DFT results

When a surface Ti atom (bonded to 8 Si, and to O of the adsorbate; 0.2 Å above the adsorbate-free surface's top heavy atom) beside intact adsorbed OH on clean (001) face of TiSi2 in the C54 structure (coverage 0.64 per nm²) is calculated with r²SCAN ΔSCF on r²SCAN+rVV10 geometries (remark: its lab check passed, but had no case like this; the thin slab distorts; the surface is metastable, as it has a lower form), the ΔEB(Ti 2p3/2) relative to the substrate line is 1.11 eV, the Ti 2p3/2 initial-state shift vs. the substrate line is 1.31 eV and the ΔBE_final(Ti 2p3/2) vs. substrate peak is -0.20 eV.
When a surface Ti atom (bonded to 5 N, and to O of the adsorbate; 0.1 Å above the adsorbate-free surface's top heavy atom; one of 2 alike) beside intact adsorbed MoO2Cl2 on clean TiN(100) slab (coverage 0.86 per nm²) is calculated with r²SCAN ΔSCF on r²SCAN+rVV10 geometries (remark: its lab check passed, but had no case like this), the ΔEB(Ti 2p3/2) relative to the substrate line is 0.44 eV, the Ti 2p3/2 initial-state shift vs. the substrate line is 0.28 eV and the ΔBE_final(Ti 2p3/2) vs. substrate peak is 0.16 eV.